| compound | system | method | remark | common logarithm of the fraction of sites occupied by the intact molecule at equilibrium at 250 °C, disregarding reactions |
|---|---|---|---|---|
| amorphous SiO2 surface bearing 4.1 OH groups per nm² | 1-hexene adsorbed, 1.45 nm² periodic slab, gas held at 10 Pa | transition-state theory on optB88-vdW//r2SCAN+rVV10 | not checked against measurements; one patch of a glass that a learned potential made; the slab has a lower form | -4.6 |
| clean tungsten (110) surface | tetrakis(dimethylamido)hafnium adsorbed on a full inhibitor layer of diethyl sulfide (bound by Et2S → C2H5S* + C2H5*; 2.7 per nm²), 1.48 nm² periodic slab, gas held at 10 Pa | transition-state theory on r2SCAN+rVV10 | not checked against measurements; with estimated vibrations | -8.7 |
| a-Si3N4 with 4.3 NH2/nm² and 4.3 NH/nm² | ethanethiol adsorbed, 1.16 nm² periodic slab, gas held at 10 Pa | transition-state theory on rev-vdW-DF2//r2SCAN+rVV10 | not checked against measurements; one patch of a glass that a learned potential made; the slab has a lower form | -7.0 |
| clean copper (111) surface | tricarbonyl(2,3-dimethylbutadiene)ruthenium adsorbed on a full inhibitor layer of butanethiol (bound by BuSH → C4H9S* + ½ H2; 6.1 per nm²), 1.48 nm² periodic slab, gas held at 10 Pa | transition-state theory on r2SCAN+rVV10 | not checked against measurements; with estimated vibrations | -11.5 |
| clean ruthenium (0001) surface | tetrakis(ethylmethylamido)hafnium adsorbed on a full inhibitor layer of (dimethylamino)trimethylsilane (bound by SiMe3(NMe2) → SiC5H14N* + ½ H2; 1.9 per nm²), 1.57 nm² periodic slab, gas held at 10 Pa | transition-state theory on optB88-vdW//r2SCAN+rVV10 | not checked against measurements; with estimated vibrations | -9.0 |